DFT results

Q: What does r2SCAN give for CTeZr3 (Cmcm, no. 63)?
A: The electrons per atom (filled shells, Te 5p) is 4.2 and the band centre from the Fermi level (filled shells, Te 5p) is -5.08 eV.

Q: What does r2SCAN give for BaN8SrV4 (P-31m, no. 162)?
A: The electrons per atom (filled shells, Ba 5p) is 6.0, the band centre from the valence band top (filled shells, Ba 5p) is -11.39 eV, the electrons per atom (filled shells, V 3d) is 3.2, the band centre from the valence band top (filled shells, V 3d) is -3.01 eV, the electrons per atom (filled shells, N 2p) is 4.1 and the band centre from the valence band top (filled shells, N 2p) is -2.35 eV.

Q: What does r2SCAN give for Ac5O4(SeO3)2Cl3 (C2/m)?
A: The electrons per atom (filled shells, Ac 6d) is 1.1, the band centre from the valence band top (filled shells, Ac 6d) is -2.14 eV, the electrons per atom (filled shells, Ac 5f) is 0.4, the band centre from the valence band top (filled shells, Ac 5f) is -1.60 eV, the electrons per atom (filled shells, Se 4p) is 2.1 and the band centre from the valence band top (filled shells, Se 4p) is -5.41 eV.

Task: estimate the r2SCAN+rVV10 result for C3H4N6O (P21/c, no. 14).
Answer: electrons per atom (filled shells, N 2p) 3.0 and band centre from the valence band top (filled shells, N 2p) -4.75 eV